Calculated properties

We ran r2SCAN+rVV10 on H2 adsorbed on β-Si3N4(0001) with 6.0 OH and 6.0 NH per nm², carrying the product of O-H* + MoO2Br2 → O-MoO2Br* + HBr (1.50 nm² supercell) (remark: the reference surface relaxed to a lower form; the slab has a lower form) and found that its shortest H–H distance between the molecule and the surface is 2.29 Å and its sum of the Bader net atomic charges over the adsorbed molecule is 0.00 e. We ran r2SCAN+rVV10 on bis(2,4-dimethylpentadienyl)ruthenium adsorbed on a full inhibitor layer of bis(dimethylamino)dimethylsilane (bound by SiMe2(NMe2)2 + H* → SiC4H12N* + C2H7N; 0.7 per nm²) on SiOCH, modeled as methylated amorphous SiO₂ with 2.8 Si-CH₃ and 1.4 OH per nm² (1.45 nm² supercell) (remark: one patch of a glass that a learned potential made; the slab may have a lower form) and found that its shortest H–H distance between the molecule and the surface is 2.21 Å, its vertical distance of the precursor's Ru above the undisturbed layer's highest heavy atom is 1.3 Å and its sum of the Bader net atomic charges over the adsorbed molecule is 0.00 e.